Computed values

formula, case, method, remark, initial-state ΔBE(O 1s) vs. the O mean in the defect-free film [eV], initial-state chemical shift of the O 1s XPS binding energy from the same atom's defect-free value [eV]
a-InGaZnO4 at a low density of 5.24 g/cm³, "O atom (bonded to 1 In, 1 Ga and 2 Zn; 2.36 Å from the defect) at an O vacancy (charge 0; the missing O was bonded to 2 Ga and 1 Zn; nearest metals Ga at 1.5 Å, Ga at 1.6 Å, Zn at 1.9 Å, Zn at 3.1 Å and Ga at 3.7 Å)", DFT-r2SCAN, not checked against measurements; a learned potential made the glass; with the core hole its sign may differ, 0.64, 0.13